First-principles data

1. B2NP in Cm, -0.75% uniaxial strain along [010]: r²SCAN+D3(BJ) distance from nitrogen to the furthest atom in its first coordination sphere 1.543 Å, ⟨ε$_{⊥}$⟩ 0.120 %